Computed values

| formula | symmetry | system | method | remark | result |
|---|---|---|---|---|---|
| monoclinic ZrO2 | P21/c | Ge on Zr's site next to interstitial O, charge +1, spin 1/2, about C1 symmetry, nucleus: Ge with 6 O at 1.84 to 1.97 Å, part of the defect, 2.69 Å from the atom with the most spin | DD-PBE0 on HSE06 geometries | - | ⁷³Ge NQCC (eQV_zz/h) -14.4 MHz; net unpaired spin inside the atomic Voronoi polyhedron -0.004 electrons |
| Bi at the Σ5 (310)/[001] symmetric tilt GB in body-centred cubic Mo | - | solute on the Mo site 1.2 Å away from the interface plane, boundary area of 0.78 nm² per solute atom | r²SCAN | this method missed its lab check | segregation energy from substitutional solution in bulk molybdenum (negative when the solute is bound) -0.92 eV |